Simulation summary

When Ca$_2$ZnCdAsP in Pm is calculated with GGA-PBEsol, the formation energy is -0.72 eV per atom.